{"formula": "SnNi4", "sg": "Imma", "xc": "r²SCAN", "density ρ [g/cm^3]": 9.56, "decomposition energy (negative if stable) [meV/atom]": 73, "cohesive energy (E_coh) [eV per atom]": 4.41, "electronic density of states at the Fermi level N(EF) [per eV per atom]": 0.85}